According to optB88-vdW//rev-vdW-DF2, the (213) surface plane of NbAl3 (niobium trialuminide) (I4/mmm) (outer planes as cut: Al/Nb/Al/Al at depths of 0.0/0.4/0.7/1.1 Å, axes: 3.8 × 3.8 × 8.6 Å) (remark: not checked against measurements) has a work function of 4.37 eV.
At the B2GP-PLYP-D3(BJ)//ωB97X-D3(BJ) level, gaseous NbO(OH)2⁻ (singlet, anion of: dihydroxooxoniobium) shows an electronic energy of the triplet relative to the singlet of 0.49 eV.